Ba₂CaAlGe₂ (Ibam) by r²SCAN -> saturation magnetisation μ_0M_s 0.054 T, spin polarisation at the Fermi level 69 %
IrTe2Cl (R3m) by r²SCAN -> r2SCAN band gap without spin-orbit coupling 0.71 eV
TiNi₄P₂ (P4₂/mnm) by r²SCAN -> cell volume per atom 11.5 Å^3/atom
Rb₃V(PO₄)₂ (P-3m1) by r²SCAN+U -> calculated Eg 1.44 eV
SrAg₆Zn₆ (Immm) by r²SCAN -> EFG tensor eigenvalue Vzz for Sr -1.78 ×10²¹ V/m², EFG asymmetry parameter η at the Sr site 0.76, magnitude of CQ(Sr) 13.1 MHz, highest ν_NQR(Sr) 2.08 MHz
Sr₄BiP₂ (I-42d) by r²SCAN+rVV10 -> calculated Eg 0.00 eV
TiMoIr₆ (P-6m2) by r²SCAN -> calculated band gap in the presence of spin-orbit coupling 0.00 eV
Hg (mercury) (Im-3m) by r²SCAN -> ⟨V_Bader⟩(Hg) 27.0 Å3